## ZnO (zinc oxide), nitrogen–copper complex (N_O–Cu_Zn), charge 0, spin 1, about C1 symmetry, nucleus: Zn with 1 N at 1.96 Å and 3 O at 1.97 to 2.00 Å, 3.16 Å from the atom with the most spin
HSE06 results
remark: the isotropic part lacks core polarization
⁶⁷Zn principal hyperfine coupling constant (smallest in magnitude): -8.46 MHz
intermediate-magnitude principal value of the ⁶⁷Zn hyperfine tensor: -10.8 MHz
zinc-67 hyperfine interaction along the principal axis of strongest coupling: -12.5 MHz